Computed values

With r²SCAN on r²SCAN+rVV10 geometries, we obtain for intact adsorbed CF3COOH on amorphous SiO2 with 4.1 OH groups/nm² (coverage 0.69 per nm²) (remark: one small patch, and a learned potential made the glass; the surface is metastable, as it has a lower form) a vacuum level (VL) shift due to the adsorbate, referenced to the adsorbate-free surface of 0.04 eV. With r²SCAN on r²SCAN+rVV10 geometries, we obtain for adsorbed atomic O on bare amorphous InGaZnO4 (coverage 0.86 per nm²) (remark: one small patch, and a learned potential made the glass; a bond of the surface opens) a vacuum level (VL) shift due to the adsorbate, referenced to the adsorbate-free surface of 0.01 eV. Calculations on intact adsorbed HNMe2 on bare (0001) surface of α-Al2O3 (coverage 0.73 per nm²) with r²SCAN on r²SCAN+rVV10 geometries yield a vacuum level (VL) shift due to the adsorbate, referenced to the adsorbate-free surface of -0.73 eV. With r²SCAN on r²SCAN+rVV10 geometries, we obtain for reacted acetylacetone (enol) (split into C5H7O2 (on Hf) and H (on N)) on aminated m-HfO2(001) (3.8 μ-NH2 nm⁻², 3.8 μ-OH nm⁻²) (coverage 0.95 per nm²) (remark: the surface is metastable, as it has a lower form; other products may be lower) a vacuum level (VL) shift due to the adsorbate, referenced to the adsorbate-free surface of -1.00 eV. Calculations on reacted HBr (split into Br (with no bond to the surface) and H (on O)) on OH/H-terminated Si(100)-(2×1) (one of each per dimer, all OH on the same side of the dimer row) (coverage 0.85 per nm²) with r²SCAN on r²SCAN+rVV10 geometries (remark: other products may be lower) yield a vacuum level (VL) shift due to the adsorbate, referenced to the adsorbate-free surface of 0.49 eV. Calculations on intact adsorbed SiMe3Cl on bare (0001) face of beta-Si3N4 (coverage 0.67 per nm²) with r²SCAN on r²SCAN+rVV10 geometries (remark: the surface is metastable, as it has a lower form; at best metastable, as a reacted form is lower) yield a vacuum level (VL) shift due to the adsorbate, referenced to the adsorbate-free surface of -1.08 eV. With r²SCAN on r²SCAN+rVV10 geometries, we obtain for the adsorbed product of the step Hf(NEtMe)4 → Hf(NEtMe)3* + NEtMe* on ZnO(10-10) (wurtzite, clean surface) (coverage 0.75 per nm²) (remark: the product may have lower forms) a vacuum level (VL) shift due to the adsorbate, referenced to the adsorbate-free surface of -0.94 eV. Calculations on intact adsorbed HBr on bare AlN (10-10) substrate (coverage 1.08 per nm²) with r²SCAN on r²SCAN+rVV10 geometries (remark: at best metastable, as a reacted form is lower) yield a vacuum level (VL) shift due to the adsorbate, referenced to the adsorbate-free surface of -0.62 eV.